{"compound": "the aqueous cleavage of the Si-O bond of Si(OSiH3)(OH)2-OH (a cluster model of SiO2) by H3PO4", "system": "3 further explicit waters, etchant at 1 mol/L, associative path", "method": "r2SCAN-D4/SMD//B3LYP-D4", "remark": "this method missed its lab check; the change with temperature is unreliable", "log10(k_Eyring/s⁻¹) per bond at 80 °C with 1 mol/L etchant": 3.5, "log10(k_Eyring/s⁻¹) per bond at 160 °C with 1 mol/L etchant": 3.3}
{"compound": "amorphous InGaZnO4 of low density (5.24 g/cm³)", "system": "H atom (of a hydroxyl; nearest O at 0.967 and 2.72 Å; its O has In at 2.14 Å (which has 6 O), In at 2.17 Å (5 O)) at interstitial H (charge +1; as a hydroxyl; nearest metals In at 2.6 Å, In at 2.7 Å, Ga at 3.0 Å, Ga at 3.1 Å and Zn at 3.1 Å)", "method": "LAK on r2SCAN geometries", "remark": "such values missed their lab check, which had only other elements; a learned potential made the glass", "²H QCC (C_Q) [MHz]": 0.304, "η (EFG)": 0.01}
{"compound": "CuCl2(001) surface", "system": "reaction Cu* + 2 Cl* + 2 pyridine(g) → Cu vacancy + CuCl2(py)2(g) (py = pyridine) at a top Cu atom (originally bonded to 4 Cl), 1.67 nm² cell", "method": "RPBE//r2SCAN+rVV10", "remark": "not checked against measurements; a lower magnetic state may exist; its electronic state is in doubt", "overall ΔE per removed atom [eV]": 0.04}
{"compound": "β-Ga2O3 (space group C2/m) doped with 1.6×10²¹ cm⁻³ Mo (4.17% substitution on the Ga sublattice)", "system": "periodic array of neutral dopants, site beside 6 O, at the undoped r2SCAN lattice, no spin-orbit coupling", "method": "r2SCAN meta-GGA", "remark": "not checked against measurements", "calculated mean energy of the second-lowest majority-spin Mo d level in the gap (above the valence band edge) [eV]": 2.71, "calculated bottom of the second-lowest majority-spin Mo d level in the gap (above the valence band edge) [eV]": 2.64, "calculated top of the second-lowest majority-spin Mo d level in the gap (above the valence band edge) [eV]": 2.77, "filling of the second-lowest majority-spin Mo d level in the gap [%]": 100, "share on Mo of the second-lowest majority-spin Mo d level in the gap [%]": 79}